We ran PBE on ordered PtIn1.5Ga0.5 in P-4m2 (-2% [100] uniaxial strain) and found that its lattice parameter c is 6.434 Å, its theoretical density is 10.43 g cm⁻³, its average nearest-neighbor distance is 2.724 Å, its distance from platinum to the closest atom in its first coordination shell is 2.685 Å, its maximum first-shell Pt–neighbour separation r_max is 2.812 Å and its average lateral strain is 0.754 %.

When ordered Sn0.5Ge0.5Se0.5Te0.5 in Pmc2_1 ((100) plane strained biaxially by -2%) is calculated with LDA, the mean atomic volume is 25.4 Å³/atom.